## CrRh2, (10-10)-oriented film, about 12 Å thick, with Pd for the outermost Rh
PBEsol results
workfunction: 4.9 eV

## Fe6PtPdNi2 (P4mm), (110) surface, 7.5 Å film
HSE06 results
workfunction: 4.4 eV